Computed values

V2O5 [C2/m] was studied in r2SCAN+rVV10, where its energy of formation equals -2.49 eV/atom. In experiments on V2O5 (Pmmn), the formation enthalpy is -1600 kJ/mol (298 K).